| compound | space group | system | lab value | functional | remark | surface formation energy [J/m²] |
|---|---|---|---|---|---|---|
| strontium cadmium fluoride (SrCdF4) | R-3m, no. 166 | (11-20) surface plane, film 5.9 angstroms in thickness | - | MACE-MPA-0 (machine-learned potential) | - | 0.58 |
| CuPt-ordered In2SbAs | R3m | (11-20) surface, 8.9 Å film | - | WC | - | 0.45 |
| rocksalt hafnium carbide | - | (110) surface plane, film 9.8 angstroms in thickness | HfC (phase not stated): mean surface energy = 1.825 J/m² (1773 K, multiphase equilibrium) | PBE | doubtful: it includes the strain energy of another functional's geometry | 3.64 |
| Ga5NP3As | Imm2, no. 44 | (100) surface plane, film 3.8 angstroms in thickness | - | PET-OMat-S (machine-learned potential) | - | 0.49 |
| alpha-quartz SiO2 | P3221 | (0001) surface, 7.4 Å film | SiO2 (quartz, P3121): mean surface energy = 0.78 J/m² (powder) | CHGNet 0.3.0 (machine-learned potential) | - | 2.15 |
| barium tantalum sulfide (BaTaS3) | P63/mmc, no. 194 | (10-10) surface plane, film 12.0 angstroms in thickness | - | PBEsol | doubtful: it includes the strain energy of another functional's geometry | 0.34 |
| intermetallic LaAu | Pm-3m, no. 221 | (110) surface plane, film 15.8 angstroms in thickness | - | PBE | doubtful: it includes the strain energy of another functional's geometry | 0.83 |
| Li2TiO3 | C2/c | (010) surface, 4.3 Å film | - | revPBE | doubtful: it includes the strain energy of another functional's geometry | 1.95 |